{"formula": "Y₃Ir₂AgIn₃", "sg": "P-62m, hexagonal", "case": "8 GPa", "xc": "HSE12s", "density of states N(E) averaged over approximately EF ± 0.2 eV [states/eV per atom]": 0.484}
{"formula": "YSc₂AlC", "sg": "P4/mmm, tetragonal", "xc": "DFT-PBEsol", "density of states N(E) averaged over approximately EF ± 0.2 eV [states/eV per atom]": 0.299, "arithmetic mean of the Voigt and Reuss shear moduli [GPa]": 77.35, "E_Hill [GPa]": 183.6, "elastic constant C11 [GPa]": 204.3, "elastic constant C12 [GPa]": 57.20, "elastic constant C13 [GPa]": 33.51}
{"formula": "Cs4CuAuAs2", "sg": "C2/m", "xc": "DFT-PBEsol", "direction-averaged hole mass mh (harmonic mean) [m_0]": 0.860}
{"formula": "MgTlO₆Br", "sg": "P-31c, trigonal", "xc": "MACE-MPA-0 (machine-learned potential)", "vt (polycrystal) [km s⁻¹]": 2.547, "Debye temperature derived from elastic moduli [K]": 370.0}